Calculated properties

## MoCp(CO)2(NO) adsorbed on Mo(110)
rev-vdW-DF2 results
remark: some starts fell apart, so it may be short-lived
r_max(C–O), adsorbate-internal bonds: 1.36 Å
Mo–N bond distance in the adsorbate: 2.00 Å
N–O bond distance in the adsorbate: 1.48 Å